Computed values

an O vacancy with added N near the interface of amorphous HfO2 on amorphous In3GaZn2O8 (0.1 Å into the amorphous HfO2 from interface 1) was studied in DFT-r2SCAN (remark: one site in one model; includes a wider rearrangement of the stack; the same calculation in HSE06 missed its lab check), where its transition level above valence band of amorphous In3GaZn2O8 (+4/+1) equals 0.64 eV.
Within DFT-r2SCAN, an O vacancy with added S near the interface of amorphous Al2O3 on amorphous In3GaZn2O8 (0.4 Å into the amorphous In3GaZn2O8 from interface 1) (remark: one site in one model; the glass itself may hold the carrier; the passivant doesn't stay bonded at the defect; includes a wider rearrangement of the stack; an unsure charge correction; the same calculation in HSE06 missed its lab check) is found to have a transition level above valence band of amorphous In3GaZn2O8 (+4/+2) of 0.83 eV and a transition level above valence band of amorphous In3GaZn2O8 (+4/0) of 0.91 eV.